DFT results

EuAl2Se4 in Cccm was studied in r²SCAN+rVV10 (remark: the magnetic order is undecided), where its maximum local magnetic moment equals 6.92 μB, its magnetization equals 0.45 T and its energy by which FM order is favored over the best competing order equals 0.0 meV per magnetic atom.

TiNiGa in P63/mmc was studied in r2SCAN (remark: the magnetic order is undecided), where its maximum local magnetic moment equals 0.46 μB, its magnetization equals 0.16 T, its absolute value of the spin polarization at EF equals 1 % and its energy by which FM order is favored over the best competing order equals 0.0 meV per magnetic atom.

Within r²SCAN+U+rVV10, Na4Mn5O10 in C2/m is found to have a maximum local magnetic moment of 3.31 μB, a magnetization of 0.00 T and an energy by which FM order is favored over the best competing order of -22 meV per magnetic atom.

Within PBE, Fe5Ga3O12 in P1 is found to have a maximum local magnetic moment of 3.61 μB, a magnetization of 0.00 T and an energy by which FM order is favored over the best competing order of -154 meV per magnetic atom.